Computed values

Compound & Case & Functional & Remark & Result \\
\hline
Mo at the Σ5 symmetric tilt grain boundary on the (310) plane with [001] tilt axis in fcc Cu & Γ = 1/0.81 atoms/nm² & RPBE & only its sign in r2SCAN was checked against measurements & Rice-Wang change in cleavage work per impurity atom (negative when embrittling), impurity left in place on cleavage 1.22 eV \\
As substituting for Si at the coincidence interface of B20 CoSi(001) with Ta-terminated WC-type TaN(0001) & one solute atom per 1.54 nm², matched at 8:21 surface cells, rotated by 0°, TaN strained by -0.5% and -1.5% & DFT-PBEsol & the same calculation in r2SCAN missed its lab check; an idealized interface, with no sites tried inside the TaN; the interface was relaxed in a higher electronic state; the conductor would break within itself first & Rice-Wang ΔW$_{sep}$ per solute, solute retained on the cleaved TaN surface (< 0 embrittling) -0.33 eV \\
Si at the (10-11)[1-210] symmetric tilt grain boundary in hcp Ru & one solute atom per 0.66 nm² & RPBE & only its sign in r2SCAN was checked against measurements & Rice-Wang change in work of separation per solute atom, solute at its most stable site on either fracture surface (negative if embrittling) -0.53 eV \\
interfacial H interstitial in the coincidence cell of tetragonal MoSi$_2$(110) on Ta-terminated WC-type TaN(0001) & 1 solute per 0.71 nm², 4:9 surface unit cell match, twist angle 0.1°, TaN strain 2.8% and 2.5% & DFT-r2SCAN & this method missed its lab check; an idealized interface, with no sites tried inside the TaN; the host has moments that may be an artifact; the conductor would break within itself first & Rice-Wang ΔW$_{sep}$ per solute, solute retained on the cleaved MoSi$_2$ surface (< 0 embrittling) -0.40 eV; W$_{sep}$(segregated) − W$_{sep}$(clean) per unit area, solute on the MoSi$_2$ fracture surface -0.09 J/m2 \\
chlorine solute at the Σ7 CSL symmetric tilt boundary (321)[-111] in fcc rhodium & Γ = 1/0.81 atoms/nm² & DFT-r2SCAN & only its sign was checked against measurements; the host has moments that may be an artifact & Rice-Wang change in work of separation per solute atom, solute at its most stable site on either fracture surface (negative if embrittling) -3.61 eV; areal change in separation energy caused by the solute, for the most favorable site on either fracture surface -0.71 J/m2 \\
Cl substituting for Ni at the coincidence interface of Si-terminated NiSi2(111) with Ti-terminated TiN(111) & 1 solute per 0.88 nm², 7:12 surface unit cell match, twist angle 10.9°, TiN strain -2.8% and -2.8% & DFT-PBEsol & the same calculation in r2SCAN missed its lab check; an idealized interface, with no sites tried inside the TiN; the conductor would break within itself first & Rice-Wang ΔW$_{sep}$ per solute, solute retained on the cleaved NiSi$_2$ surface (< 0 embrittling) -1.91 eV \\
Cu at the coincidence boundary between Mo (110) and TiN (001) & 1 solute per 0.84 nm², 12:10 surface unit cell match, twist angle 26.2°, TiN strain -1.9% and -4.1% & RPBE & the same calculation in r2SCAN missed its lab check; an idealized interface, with no sites tried inside the TiN; the fracture surfaces are metastable & solute-induced change in the work of separation per solute atom in the Rice-Wang model, solute on the Mo side after fracture (negative = embrittling) -0.97 eV \\
Si substituting for Sc at the Σ5 (210)[001] symmetric tilt grain boundary in L12 Al3Sc & one solute atom per 1.12 nm² & DFT-r2SCAN & not checked against measurements & Rice-Wang change in cleavage work per impurity atom (negative when embrittling), impurity left in place on cleavage -0.28 eV; ΔW$_{sep}$ (solute at its as-cleaved surface site) -0.04 J/m2; E(solute at its as-cleaved free-surface site) − E(solute substituted in bulk Al$_3$Sc) -1.59 eV \\
interstitial H at the coincidence interface of Si-terminated NiSi2(111) with Si-terminated 3C-SiC(111) & one solute atom per 1.13 nm², matched at 9:13 surface cells, rotated by 13.9°, SiC strained by 2.9% and 2.9% & DFT-r2SCAN & this method missed its lab check; an idealized interface, with no sites tried inside the SiC; the conductor would break within itself first & Rice-Wang ΔW$_{sep}$ per solute, solute retained on the cleaved NiSi$_2$ surface (< 0 embrittling) -0.82 eV; W$_{sep}$(segregated) − W$_{sep}$(clean) per unit area, solute on the NiSi$_2$ fracture surface -0.12 J/m2 \\
N at the Σ9 symmetric tilt boundary with GB plane (114) and tilt axis [1-10] in bcc Mo & Γ = 1/0.84 atoms/nm² & DFT-PBEsol & only its sign in r2SCAN was checked against measurements & Rice-Wang change in cleavage work per impurity atom (negative when embrittling), impurity left in place on cleavage -0.01 eV \\
Ag at the coincidence boundary between Cu (111) and hexagonal wurtzite AlN (000-1) terminated by N & 1 solute per 0.72 nm², 13:9 surface unit cell match, twist angle 13.9°, AlN strain -2.2% and -2.2% & DFT-r2SCAN & this method missed its lab check; an idealized interface, with no sites tried inside the AlN; the fracture surfaces are metastable; the conductor would break within itself first & solute-induced change in the work of separation per solute atom in the Rice-Wang model, solute on the Cu side after fracture (negative = embrittling) -0.57 eV; Δ(2γ_int), solute on the Cu fracture surface -0.13 J/m2 \\
interfacial Cu in the Rh(111)/Ta-TaN(0001) coincidence interface (Ta-terminated TaN, WC structure type) & 1 solute per 1.00 nm², 16:13 surface unit cell match, twist angle 13.9°, TaN strain 1.5% and 1.5% & DFT-PBEsol & the same calculation in r2SCAN missed its lab check; an idealized interface, with no sites tried inside the TaN; the conductor would break within itself first & solute-induced change in the work of separation per solute atom in the Rice-Wang model, solute on the Rh side after fracture (negative = embrittling) -0.24 eV \\
O impurity at the coincidence-matched Cu(111)/Ta(110) (bcc) heterointerface & 1 solute per 0.78 nm², 14:10 surface unit cell match, twist angle 10.2°, Ta strain 3.1% and -2.7% & DFT-PBEsol & the same calculation in r2SCAN missed its lab check; an idealized interface, with no sites tried inside the Ta; the conductor would break within itself first & solute-induced change in the work of separation per solute atom in the Rice-Wang model, solute on the Ta side after fracture (negative = embrittling) -0.87 eV \\
B impurity at the coincidence-matched Rh(111)/Ta(110) (bcc) heterointerface & 1 solute per 0.75 nm², 6:5 surface unit cell match, twist angle 19.5°, Ta strain -0.4% and -2.4% & DFT-PBEsol & the same calculation in r2SCAN missed its lab check; an idealized interface, with no sites tried inside the Ta; the conductor would break within itself first & solute-induced change in the work of separation per solute atom in the Rice-Wang model, solute on the Rh side after fracture (negative = embrittling) -0.04 eV \\
Mn substituting for Cu at the coincidence interface of Al-terminated θ-CuAl2(001) with O-terminated α-quartz SiO2(0001) & one solute atom per 1.08 nm², matched at 3:5 surface cells, rotated by 15°, SiO2 strained by 3.5% and -0.4% & DFT-PBEsol & the same calculation in r2SCAN missed its lab check; an idealized interface, with no sites tried inside the SiO2; the partner has distorted; the conductor would break within itself first; the fracture surfaces are metastable; the bare oxygen-rich face may have a lower form & Rice-Wang ΔW$_{sep}$ per solute, solute retained on the cleaved CuAl$_2$ surface (< 0 embrittling) 0.23 eV \\
W→Ni substitution (W in place of Ni) at the Σ3 (112)[1-10] symmetric tilt GB in CsCl-structure NiAl & Γ = 1/0.80 atoms/nm² & DFT-r2SCAN & not checked against measurements & Rice-Wang change in cleavage work per impurity atom (negative when embrittling), impurity left in place on cleavage 0.74 eV; ΔW$_{sep}$ (solute at its as-cleaved surface site) 0.15 J/m2; E(solute at its as-cleaved free-surface site) − E(solute substituted in bulk NiAl) 0.15 eV \\
Cu substituting for Al at the Σ3 (111)[1-10] symmetric tilt grain boundary in CsCl-type IrAl & one solute atom per 0.62 nm² & RPBE & not checked against measurements; the fracture surfaces are metastable & Rice-Wang change in work of separation per solute atom, solute at its most stable site on either fracture surface (negative if embrittling) 0.15 eV \\
nitrogen at the coincidence-lattice interface between the (111) face of Rh and the (0001) face of Ti & 1 solute per 1.00 nm², 16:13 surface unit cell match, twist angle 13.9°, Ti strain 1.6% and 1.6% & DFT-PBEsol & the same calculation in r2SCAN missed its lab check; an idealized interface, with no sites tried inside the Ti; a lower, rearranged form isn't counted; the conductor would break within itself first & solute-induced change in the work of separation per solute atom in the Rice-Wang model, solute on the Rh side after fracture (negative = embrittling) 1.29 eV \\
N in an interstitial site at the (011) twin boundary of MnP-structured NiSi & Γ = 1/0.66 atoms/nm² & RPBE & not checked against measurements & Rice-Wang change in work of separation per solute atom, solute at its most stable site on either fracture surface (negative if embrittling) -1.70 eV \\
chlorine at the Σ3 (111)[1-10] symmetric tilt grain boundary in fcc iridium & Γ = 1/0.77 atoms/nm² & RPBE & only its sign in r2SCAN was checked against measurements & Rice-Wang change in work of separation per solute atom, solute at its most stable site on either fracture surface (negative if embrittling) -5.75 eV \\
atom of boron in place of silicon at the coincidence boundary between (0001)-oriented ruthenium and the Si-terminated (111) face of CoSi$_2$ & 1 solute per 0.86 nm², 7:13 surface unit cell match, twist angle 5.2°, Ru strain 2% and 2% & DFT-PBEsol & the same calculation in r2SCAN missed its lab check; an idealized interface, with no sites tried inside the Ru; the conductor would break within itself first & Rice-Wang ΔW$_{sep}$ per solute, solute retained on the cleaved CoSi$_2$ surface (< 0 embrittling) 0.31 eV \\
Si_Cu at the metastable Σ5 (310)[001] STGB in θ-CuAl$_2$ & Γ = 1/0.91 atoms/nm² & DFT-r2SCAN & not checked against measurements & Rice-Wang change in work of separation per solute atom, solute at its most stable site on either fracture surface (negative if embrittling) -0.86 eV; areal change in separation energy caused by the solute, for the most favorable site on either fracture surface -0.15 J/m2; solute segregation energy to the free surface of CuAl$_2$, substitutional bulk reference, most favourable site on either fracture surface (negative favours segregation) -0.97 eV \\
S substituting for Cu at the coincidence interface of Al-terminated θ-CuAl2(001) with Ti(0001) & one solute atom per 1.08 nm², matched at 3:15 surface cells, rotated by 15°, Ti strained by 0.1% and -3.6% & DFT-PBEsol & the same calculation in r2SCAN missed its lab check; an idealized interface, with no sites tried inside the Ti; the partner has distorted; the interface was relaxed in a higher electronic state; the conductor would break within itself first & Rice-Wang ΔW$_{sep}$ per solute, solute retained on the cleaved CuAl$_2$ surface (< 0 embrittling) 0.23 eV \\
Al at the coincidence interface of Mo(110) with β-Si3N4(0001) & one solute atom per 1.05 nm², matched at 15:2 surface cells, rotated by 19.5°, Si3N4 strained by 3.6% and 1.5% & DFT-r2SCAN & this method missed its lab check; an idealized interface, with no sites tried inside the Si3N4; the fracture surfaces are metastable; may not be fully relaxed; includes a transfer of charge that parted faces wouldn't have & Rice-Wang ΔW$_{sep}$ per solute, solute retained on the cleaved Si$_3$N$_4$ surface (< 0 embrittling) -2.57 eV; W$_{sep}$(segregated) − W$_{sep}$(clean) per unit area, solute on the Si$_3$N$_4$ fracture surface -0.39 J/m2 \\